{"formula": "KC2N2I", "sg": "C2/m", "xc": "HSE06", "computed energy band gap [eV]": 5.92}